Simulation summary

C10H15Cl2CrO in P-1 was studied in r²SCAN+rVV10, where its hole effective mass m_h* at 16° to the [01−1] axis equals 25 m_0.

Within r²SCAN+U, In2 Mn1 O6 Sn1 in R3, no. 146 is found to have an in-plane (ab) hole effective mass of 5.6 m_0 and a hole effective mass along the c axis of 4.9 m_0.

Within r²SCAN+U, Co1 Cr3 O12 Y4 in P-1, no. 2 is found to have a hole effective mass m_h* at 8° to the [1−10] axis of 3.0 m_0, a hole effective mass m_h* at 19° to the [110] axis of 4.9 m_0 and a m* of holes at 17° from the c-axis of 6.2 m_0.

CsTlZrF6 in P312 was studied in r2SCAN, where its in-plane (ab) hole effective mass equals 8.4 m_0 and its hole effective mass along the c axis equals 31 m_0.

C4H5N5O2 in P21/c was studied in r²SCAN+rVV10, where its hole mass 3° off the bc-plane normal equals 11 m_0 and its hole effective mass along the b axis equals 39 m_0.

Ba3Ca(CN2)N2 in Pnma was studied in r2SCAN, where its hole effective mass along the a axis equals 9.3 m_0, its hole effective mass along the b axis equals 11 m_0 and its hole effective mass along the c axis equals 20 m_0.

In2 O5 V1 in Cmcm, no. 63 was studied in r²SCAN+U, where its hole effective mass along the c axis equals 8.3 m_0, its hole effective mass along the b axis equals 18 m_0 and its hole effective mass along the a axis equals 20 m_0.

C6H4B2Cl6N2Se in C2/c, no. 15 was studied in r²SCAN+rVV10, where its m* of holes at 4° from the c-axis equals 3.2 m_0, its hole mass 4° off the bc-plane normal equals 19 m_0 and its hole effective mass along the b axis equals 23 m_0.

Within r2SCAN, B2 H10 In2 N2 O18 P4 in P-1, no. 2 is found to have a valence-band hole effective mass at an angle of 16° to a of 4.3 m_0, a hole effective mass m_h* at 12° to the [01−1] axis of 5.1 m_0 and a hole effective mass m_h* at 12° to the [011] axis of 43 m_0.

Ni2 S3 Tl1 in R-3m, no. 166 was studied in r2SCAN, where its in-plane (ab) hole effective mass equals 1.8 m_0 and its hole effective mass along the c axis equals 4.4 m_0.

C26H32N8O6S2 in P-1, no. 2 was studied in r²SCAN+rVV10, where its hole mass m_h at 23° off the b-axis equals 12 m_0 and its hole effective mass m_h* at 16° to the [011] axis equals 38 m_0.

C7H4OBr2 in P21/m, no. 11 was studied in r²SCAN+rVV10, where its m* of holes at 12° from the c-axis equals 0.87 m_0, its hole mass 12° off the bc-plane normal equals 1.4 m_0 and its hole effective mass along the b axis equals 2.2 m_0.

Within r²SCAN+rVV10, Te4 Th1 Tl4 in C2/m, no. 12 is found to have a hole effective mass along the b axis of 0.43 m_0, a valence-band hole effective mass at an angle of 17° to a of 1.0 m_0 and a hole effective mass at 17 degrees from the direction perpendicular to the ab plane of 1.6 m_0.

Cl6 V1 Zr1 in P-31c, no. 163 was studied in r²SCAN+U+rVV10, where its in-plane (ab) hole effective mass equals 18 m_0.

Ag1 Cl6 Na1 Np1 in P-31c, no. 163 was studied in r²SCAN+rVV10, where its in-plane (ab) hole effective mass equals 6.5 m_0 and its hole effective mass along the c axis equals 5.4 m_0.

Within r2SCAN, Ba1 O4 Pa1 Rb1 in I4mm, no. 107 is found to have an in-plane (ab) hole effective mass of 6.7 m_0 and a hole effective mass along the c axis of 2.5 m_0.

Mn3 O10 Si3 in C2/c, no. 15 was studied in r²SCAN+U, where its hole effective mass along the b axis equals 11 m_0.

Cl5 Mn2 Tl1 in Cmcm, no. 63 was studied in r²SCAN+U+rVV10, where its hole effective mass along the b axis equals 11 m_0, its hole effective mass along the c axis equals 11 m_0 and its hole effective mass along the a axis equals 29 m_0.

Within r²SCAN+rVV10, CmSbBr6 in C2, no. 5 is found to have a hole mass 18° off the bc-plane normal of 1.3 m_0, a m* of holes at 18° from the c-axis of 2.6 m_0 and a hole effective mass along the b axis of 3.4 m_0.

Br6 Sm1 Sn1 Tl1 in P312, no. 149 was studied in r²SCAN+rVV10, where its in-plane (ab) hole effective mass equals 1.7 m_0 and its hole effective mass along the c axis equals 3.4 m_0.

As1 La1 S3 in Pna21, no. 33 was studied in r2SCAN, where its hole effective mass along the c axis equals 0.46 m_0, its hole effective mass along the b axis equals 0.49 m_0 and its hole effective mass along the a axis equals 0.65 m_0.

F3 O1 Ru1 in P212121, no. 19 was studied in r2SCAN, where its hole effective mass along the b axis equals 0.51 m_0 and its hole effective mass along the c axis equals 7.7 m_0.

Ca2 O1 Se1 in P4/nmm, no. 129 was studied in r2SCAN, where its in-plane (ab) hole effective mass equals 4.6 m_0 and its hole effective mass along the c axis equals 0.40 m_0.

Cu2O(PO4) in Pnnm was studied in r2SCAN, where its hole effective mass along the c axis equals 1.3 m_0, its hole effective mass along the b axis equals 3.4 m_0 and its hole effective mass along the a axis equals 11 m_0.